When O incorporated on the N sublattice (O$_{\mathrm{N}}$) (next to 4 Cr, 1 Mo and 1 Ta) in Cr1 Mo2 N2 Ta1 (P4mm) (substituted fraction x = 1/8) is calculated with PBEsol+DMFT, the largest lasting magnetic moment of any d shell in the paramagnetic regime is 2.515 μB and the largest instantaneous d-electron local moment is 2.978 μB.
We ran PBEsol+DMFT on Co3GaAl2 (P4/mmm) and found that its largest lasting magnetic moment of any d shell in the paramagnetic regime is 0.176 μB, its largest instantaneous d-electron local moment is 1.342 μB and its m*/m$_{band}$ is 1.415.
We ran PBEsol+DMFT on Ru substituting for W in WO3 (Pbcn) (1 in 8) and found that its largest lasting magnetic moment of any d shell in the paramagnetic regime is 1.309 μB and its largest instantaneous d-electron local moment is 1.975 μB.
When Br incorporated on the S sublattice (Br$_{\mathrm{S}}$) in Cr1 S6 Sc3 (R$\bar{3}$) (16.7% Br substitution) is calculated with PBEsol+DMFT, the largest lasting magnetic moment of any d shell in the paramagnetic regime is 3.947 μB and the largest instantaneous d-electron local moment is 4.044 μB.
When Al1 Cr1 Ga2 O6 (R3) is calculated with PBEsol+DMFT, the largest lasting magnetic moment of any d shell in the paramagnetic regime is 2.936 μB and the largest instantaneous d-electron local moment is 3.066 μB.
We ran PBEsol+DMFT on Pt incorporated on the Ir sublattice (Pt$_{\mathrm{Ir}}$) in Al3 Co1 Ir1 Rh1 (P4mm) (substituted fraction x = 1/4) and found that its largest lasting magnetic moment of any d shell in the paramagnetic regime is 0.355 μB and its largest instantaneous d-electron local moment is 1.359 μB.
When Cu incorporated on the Co sublattice (Cu$_{\mathrm{Co}}$) in Co1 Pt7 (Fm$\bar{3}$m) (substituted fraction x = 1/4) is calculated with PBEsol+DMFT, the largest lasting magnetic moment of any d shell in the paramagnetic regime is 1.880 μB and the largest instantaneous d-electron local moment is 1.991 μB.
When a (10-10) film of As1 Hf1 Rh1 (thickness t ≈ 11 Å (ordered-cell indices), Cr substitution at the outermost Hf sites) is calculated with PBEsol+DMFT, the largest lasting magnetic moment of any d shell in the paramagnetic regime is 4.057 μB and the largest instantaneous d-electron local moment is 4.189 μB.
We ran PBEsol+DMFT on Ge incorporated on the Mo sublattice (Ge$_{\mathrm{Mo}}$) in cubic perovskite BaMoO$_3$ (Pm$\bar{3}$m) (25% Ge substitution) and found that its largest lasting magnetic moment of any d shell in the paramagnetic regime is 0.807 μB and its largest instantaneous d-electron local moment is 1.865 μB.
When Al3 Ge1 Mn1 Si1 Y3 (P$\bar{6}$) is calculated with PBEsol+DMFT, the largest lasting magnetic moment of any d shell in the paramagnetic regime is 2.248 μB and the largest instantaneous d-electron local moment is 2.749 μB.
When Cr1 O8 Sb1 Sc2 (Cmmm) is calculated with PBEsol+DMFT, the largest lasting magnetic moment of any d shell in the paramagnetic regime is 1.126 μB and the largest instantaneous d-electron local moment is 1.859 μB.
When a neutral La vacancy in LaRhAsO (P4/nmm) (32-atom cell) is calculated with PBEsol+DMFT, the largest lasting magnetic moment of any d shell in the paramagnetic regime is 0.107 μB and the largest instantaneous d-electron local moment is 1.223 μB.
When Zr substituting for Ti in Ti2CrCo (Fm-3m) (1 in 16) is calculated with PBEsol+DMFT (remark: doubtful: the result may owe much to the strain of another method's geometry), the largest lasting magnetic moment of any d shell in the paramagnetic regime is 1.171 μB and the largest instantaneous d-electron local moment is 2.244 μB.
We ran PBEsol+DMFT on Fe2 Mn1 Ni3 (P4/mmm) and found that its largest lasting magnetic moment of any d shell in the paramagnetic regime is 2.369 μB and its largest instantaneous d-electron local moment is 2.898 μB.
When Ir5 Nb1 (P2/m) is calculated with PBEsol+DMFT, the largest lasting magnetic moment of any d shell in the paramagnetic regime is 0.000 μB, the largest instantaneous d-electron local moment is 1.686 μB and the m*/m$_{band}$ is 1.005.
When Ni incorporated on the Fe sublattice (Ni$_{\mathrm{Fe}}$) in Fe1 Pt2 Sn4 (P$\bar{1}$) (substituted fraction x = 1/4) is calculated with PBEsol+DMFT, the largest lasting magnetic moment of any d shell in the paramagnetic regime is 2.272 μB and the largest instantaneous d-electron local moment is 2.537 μB.
We ran PBEsol+DMFT on Cu incorporated on the Mn sublattice (Cu$_{\mathrm{Mn}}$) (site 3 of 4) in Mn8 Ta1 Zr3 (Cm) (substituted fraction x = 1/24) and found that its largest lasting magnetic moment of any d shell in the paramagnetic regime is 0.905 μB and its largest instantaneous d-electron local moment is 2.211 μB.
We ran PBEsol+DMFT on Cu incorporated on the Ni sublattice (Cu$_{\mathrm{Ni}}$) in Al4 Co1 Ni2 (R$\bar{3}$m) (substituted fraction x = 1/8) and found that its largest lasting magnetic moment of any d shell in the paramagnetic regime is 0.119 μB and its largest instantaneous d-electron local moment is 1.329 μB.
When a neutral vacancy on the Sc sublattice (V$_{\mathrm{Sc}}$) in Mn4 Sc1 Ti1 (F$\bar{4}$3m) (24 atoms per supercell) is calculated with PBEsol+DMFT, the largest lasting magnetic moment of any d shell in the paramagnetic regime is 0.957 μB and the largest instantaneous d-electron local moment is 2.303 μB.
We ran PBEsol+DMFT on FeSi2 (P4/mmm) and found that its largest lasting magnetic moment of any d shell in the paramagnetic regime is 0.202 μB and its largest instantaneous d-electron local moment is 1.573 μB.
When V7Rh (I4/mmm) is calculated with PBEsol+DMFT, the largest lasting magnetic moment of any d shell in the paramagnetic regime is 0.292 μB, the largest instantaneous d-electron local moment is 1.914 μB and the m*/m$_{band}$ is 1.278.
When MgHfNi2 (P4/mmm) is calculated with PBEsol+DMFT, the largest lasting magnetic moment of any d shell in the paramagnetic regime is 0.069 μB, the largest instantaneous d-electron local moment is 0.986 μB and the m*/m$_{band}$ is 1.180.
When the (10-10) surface of Y3MnAl3Si2 (P-62m) (11.8 Å film) is calculated with PBEsol+DMFT (remark: not the ground state), the largest lasting magnetic moment of any d shell in the paramagnetic regime is 2.549 μB and the largest instantaneous d-electron local moment is 2.931 μB.
When the Co4 Cu1(100) surface (I4/m) (8.2-Å-thick slab) is calculated with PBEsol+DMFT, the largest lasting magnetic moment of any d shell in the paramagnetic regime is 1.615 μB, the largest instantaneous d-electron local moment is 1.879 μB and the m*/m$_{band}$ is 3.615.